Simulation summary

DFT-r2SCAN run on NiIrMnV in Pmmm, No. 47, uniaxial strain ∥ [100]: +2%, transverse dimensions constant (remark: doubtful) finished: computed E_g = 0.0 eV
MACE-MPA-0 (machine-learned potential) run on SnBaK₂I₆ in R3, No. 146, [11-20] axis strained uniaxially by +1.6% finished: mean atomic volume = 51 A^3/atom